DFT results

| formula | symmetry | case | theory | remark | result |
|---|---|---|---|---|---|
| Langmuir–Hinshelwood step cyclo[C(CHCH3)CHCHCHCH](a) + O(a) → cyclo[C(CHCH2)CHCHCHCH](a) + OH(a) over Rh(211) | - | - | harmonic transition-state theory on RPBE//rev-vdW-DF2 | - | log10 of the forward rate constant in s⁻¹ at 200 °C, per site at unit coverages -0.9; log10 of the forward rate constant in s⁻¹ at 300 °C, per site at unit coverages 1.4; log10 of the forward rate constant in s⁻¹ at 400 °C, per site at unit coverages 3.0; log10 of the backward rate constant in site⁻¹ s⁻¹ at 300 °C and unit coverages -2.7 |
| gaseous OF⁺ | - | triplet, cation of: oxygen monofluoride | ωB97X-D3(BJ) | - | zero-point vibrational energy 0.092 eV; harmonic frequency ωe 1480 cm^-1 |
| an N dangling bond (backed by two Si and one Ga) with added H near the interface of Si3N4 on the polar faces of GaN | - | 1.4 Å into the amorphous Si3N4 from interface 1, the Ga face, (0001), of GaN against Si3N4 | HSE06 | one site in one model; shallow levels aren't counted; a lower structure may be missing | stable charge state across the GaN band gap 0.00 e |
| aqueous equilibrium [AsO2(OH)2]⁻ + C3H4O4 ⇌ [As(C3H2O4)(OH)4]⁻ | - | ligand, in any protonation state: malonate | ωB97M-V/C-PCM//B3LYP-D4 with no outer waters | not checked against measurements, and ωB97M-V/SMD's mean absolute error on binding constants is 8.1 log units | decadic logarithm of Keq at 25 °C -0.9 |
| O vacancy with added NH near the interface of amorphous HfO2 on amorphous In2O3 | - | 1.3 Å into the amorphous In2O3 from interface 1 | HSE06 | one site in one model; a metastable level; the glass itself may hold the carrier; this method missed its lab check | thermodynamic transition level ε(+1/0) relative to the valence band maximum of amorphous In2O3 1.33 eV |
| iridium monosilicide | Pnma | randomly distributed O interstitials, 3.0 per 100 lattice sites | PBEsol | - | typical O–O nearest-neighbor distance 5.47 Å; typical interatomic distance from oxygen to the closest iridium atom 2.10 Å; typical interatomic distance from oxygen to the closest silicon atom 1.69 Å; typical Ir–Ir nearest-neighbor distance 2.82 Å; typical interatomic distance from iridium to the closest silicon atom 2.40 Å; typical Si–Si nearest-neighbor distance 2.70 Å |
| anatase polymorph of TiO2 with substitution of 1 Ti by Ca and 2 O by F in every 8 formula units | - | lowest arrangement found, stress-free, space group P-42m, the ideal anatase cell's axes a ≤ b | LDA | not checked against measurements | a 3.751 Å; length of lattice vector b 3.751 Å; lattice constant c 10.201 Å; Vf.u. 35.89 Å3 |
| the gas-phase dissociative ionization e⁻ + Ta(NH2)4 → Ta(NH2)3 + NH2⁺ + 2 e⁻ | - | - | ωB97M-V//ωB97X-D3(BJ) | not checked against measurements | thermochemical threshold at 0 K 15.08 eV |
| amorphous phase of In-Ga-Zn-O with 2:2:1 cation stoichiometry | - | In atom (bonded to 5 O; 2.69 Å from the defect) at interstitial H (charge +1; as a hydroxyl; nearest metals Zn at 2.4 Å, In at 2.6 Å, In at 2.7 Å, Zn at 2.8 Å and Ga at 2.9 Å) | r2SCAN | not checked against measurements; a learned potential made the glass; without the cell's charged background, about 0.2 eV higher per unit of positive charge; with the core hole its sign may differ | In 1s BE shift (initial state only) vs. mean In BE of the defect-free film 0.17 eV; initial-state In 1s core-level binding energy shift relative to the same atom in the defect-free structure 0.23 eV |
| bare W(110) surface versus an amorphous Si3N4 surface with 4.3 NH2 per nm² and 4.3 NH per nm² | - | initial uptake of tetrakis(dimethylamido)hafnium after the inhibitor trimethoxy(phenyl)silane (100 Pa; a full layer wherever it stays), precursor at 10 Pa | transition-state theory on r2SCAN+rVV10 (no better than guessing on published processes) | this method missed its lab check on sticking probabilities; first steps on ideal surfaces, not a film's selectivity; one patch of a glass that a learned potential made; the slab has a lower form; this approach missed its lab check on selectivity; uptake on W(110) may be too high | log10 of the W(110)/Si3N4 uptake rate ratio at 150 °C -5.2; log10 of the W(110)/Si3N4 uptake rate ratio at 250 °C -4.6; log10 of the W(110)/Si3N4 uptake rate ratio at 350 °C -4.0 |
| gas-phase reaction Cd(NMe2)2 → Cd(NMe2) + NMe2 | - | - | ωB97M-V//PBE0-D3(BJ) | not checked against measurements | bond dissociation energy at 298 K (as an enthalpy) 220.7 kJ mol⁻¹; Gibbs free energy change of the reaction at 298 K and 1 bar 164 kJ mol⁻¹; Gibbs free energy change of the reaction at 500 K and 1 bar 123 kJ mol⁻¹; Gibbs free energy change of the reaction at 700 K and 1 bar 83 kJ mol⁻¹ |
| Ca interstitial defect in hydrogenated a-C with 36 at.% H | - | charge +2, Fermi level at mid-gap, mean over cells' lowest sites | r2SCAN+rVV10 on r2SCAN geometries | not checked against measurements; the glass is a bond-switching model; the glass settled further in some cells | E_sol (ref. bulk Ca) 1.32 eV; formation energy with μ_Ca set to the energy of an isolated Ca atom -0.92 eV |
| ferroelectric Pca2_1 HfO2(001) film sandwiched between N-terminated TaN(111) electrodes under short-circuit conditions | - | 8 cation planes thick, rock-salt TaN strained to fit the film, abrupt single-domain model, polarization counted from cubic fluorite | r2SCAN+rVV10 | not checked against measurements; an electrode reconstructed | Ez in the film (+z along the out-of-plane polarization) 8.7 MV/cm |
| fragmentation of adsorbed CH2OH into CH2 and OH adspecies on Si-terminated Mo5Si3(110) | - | - | rev-vdW-DF2 | - | length of the breaking C-O bond in the transition state 1.88 Å; magnitude of the TS imaginary frequency with the slab atoms held fixed 374 cm^-1; net Bader charge on the adsorbate in the activated complex -0.90 e; ZPE difference between transition state and initial state -0.10 eV |
| bare W(110) as against amorphous SiO2 with 4.1 × 10¹⁴ OH/cm² | - | initial uptake of HfCl4 after the inhibitor acetic acid (100 Pa; a full layer wherever it stays), precursor at 10 Pa | transition-state theory on optB88-vdW//r2SCAN+rVV10 (no better than guessing on published processes) | r2SCAN+rVV10 missed its lab check on sticking probabilities; first steps on ideal surfaces, not a film's selectivity; one patch of a glass that a learned potential made; the limits are for a further step that takes 1 s or no time; the slab has a lower form; this approach missed its lab check on selectivity; uptake on SiO2 may be too low; uptake on W(110) is rough | lower bound on log10 of the ratio of uptake rates, W(110) to SiO2, at 150 °C -23.3; upper limit of log10 of the uptake rate on W(110) over that on SiO2 at 150 °C -13.7 |
| gaseous Sb(SH)3 | - | name: tris(sulfanyl)antimony | ωB97X-D3(BJ) | - | Hirshfeld charge q(Sb) 0.32 e; least positive Hirshfeld charge on one sulfanyl ligand -0.12 e; most positive Hirshfeld charge on one sulfanyl ligand -0.10 e |
| organosilica glass (SiCOH) with Si:CH3 = 3:1 (model composition Si30C10O55H30) | - | reaction Si-O + H2 → Si-H + H-O of one molecule with one Si-O bond, at one 1.61 Å bond picked as typical, with the attacked Si bonded to 4 O, and the leaving O to 2 Si at an angle of 142° to the bond | transition-state theory on r2SCAN+rVV10 | not checked against measurements; the glass is a bond-switching model; may be several orders of magnitude too high; no tunnelling or back reaction | intrinsic rate constant at 25 °C with the molecule in place at the bond (log10 of the value in s⁻¹) -36.7; log₁₀ of the pseudo-first-order rate constant per bond in s⁻¹, in equilibrium with gas at 1 bar and 25 °C -38.6 |
| amorphous phase of In-Ga-Zn-O with 1:1:4 cation stoichiometry | - | O atom (bonded to 1 In and 3 Zn; 3.26 Å from the defect) at an O vacancy (charge 0; the missing O was bonded to 1 In, 1 Ga and 1 Zn; nearest metals Ga at 1.4 Å, Zn at 1.5 Å, In at 2.8 Å, Ga at 3.3 Å and Zn at 3.5 Å) | r2SCAN | not checked against measurements; a learned potential made the glass; with the core hole its sign may differ | O 1s BE shift (initial state only) vs. mean O BE of the defect-free film -0.07 eV; initial-state O 1s core-level binding energy shift relative to the same atom in the defect-free structure -0.23 eV |
| tungsten digermanide | Pnma | r2SCAN structure, axes b < a < c | LAK | - | vF (Fermi-surface average) 4.21 ×10⁵ m/s |
| glassy Ga2O3 | - | Ga atom (bonded to 4 O; 3.36 Å from the defect) at an O vacancy (charge 0; the missing O was bonded to 3 Ga; nearest metals Ga at 1.6 Å, Ga at 1.6 Å, Ga at 1.9 Å, Ga at 3.4 Å and Ga at 3.5 Å) | r2SCAN | such values missed their lab check; a learned potential made the glass | ⁷¹Ga C_Q -8.6 MHz; EFG tensor asymmetry 0.83 |
| an adlayer of EtCp on Ni(111) | - | 0.85 nm² cell | RPBE//rev-vdW-DF2 | not checked against measurements; a forced packing, past saturation | average formation energy per adsorbate at a coverage of 4.7 nm⁻², relative to gas-phase CH4 and H2 9.40 eV |
| gas-phase dissociative electron attachment e⁻ + WCl5(NHMe) → WCl4(NHMe) + Cl⁻ | - | - | B2GP-PLYP-D3(BJ)//ωB97X-D3(BJ) | not checked against measurements | thermochemical threshold at 0 K -1.27 eV |
| bare NiSi(010), in the setting Pnma, whose b is the shortest axis | - | C atom (bonded to 3 H and C) of intact adsorbed EtCOOH, coverage 0.89 per nm² | RPBE ΔSCF on r2SCAN+rVV10 geometries | not checked against measurements; the thin slab distorts; the surface is metastable, as it has a lower form; at best metastable, as a reacted form is lower; a bond of the surface opens | ΔBE (C 1s, adsorbate-free surface WF added) vs. C bonded to 3 H and C in EtCOOH gas -1.87 eV |
| clean TiN(100) | - | bis(ethylbenzene)molybdenum adsorbed on a full inhibitor layer of butylphosphonic acid (bound by BuPO3H2 → PC4H10O3* + ½ H2; 5.6 per nm²), 1.78 nm² cell | rev-vdW-DF2//r2SCAN+rVV10 | not checked against measurements | non-dissociative adsorption energy (negative if bound) -0.47 eV |